Calculated properties

cubic Sn3Li in Pm-3m, cubic by r2SCAN+rVV10 -> elongation of the Wulff shape 1, flatness of the Wulff polyhedron 1, weighted surface energy of the Wulff shape 0.498 J/m2, E_form (5 nm NP) 0.006 eV/atom, equilibrium crystal shape (ECS) sphericity Ψ 0.97
orthorhombic Ga6Fe6Zr in Immm, orthorhombic by r2SCAN meta-GGA -> elongation of the Wulff shape 1.01, flatness of the Wulff polyhedron 1.02, proportion of the equilibrium particle surface occupied by the dominant facet type 21 %, weighted surface energy of the Wulff shape 1.858 J/m2, E_form (5 nm NP) -0.070 eV/atom, equilibrium crystal shape (ECS) sphericity Ψ 0.96
orthorhombic AlRh6Mn5 in Cmmm, orthorhombic by r2SCAN meta-GGA -> elongation of the Wulff shape 1.01, flatness of the Wulff polyhedron 1.01, weighted surface energy of the Wulff shape 2.071 J/m2, E_form (5 nm NP) -0.336 eV/atom, equilibrium crystal shape (ECS) sphericity Ψ 0.94
tetragonal In2MnZn4Te8 in I-4m2, tetragonal by r2SCAN+rVV10 -> elongation of the Wulff shape 1.02, flatness of the Wulff polyhedron 1, proportion of the equilibrium particle surface occupied by the dominant facet type 65 %, weighted surface energy of the Wulff shape 0.39 J/m2, E_form (5 nm NP) -0.391 eV/atom, equilibrium crystal shape (ECS) sphericity Ψ 0.90